{"compound": "Gd2Zn6Ge3", "space_group": "P-62m", "method": "DFT (r2SCAN)", "calculated band gap [eV]": 0.0}
{"compound": "Ce2ReN3", "space_group": "Immm", "method": "DFT (r2SCAN)", "calculated band gap [eV]": 0.0}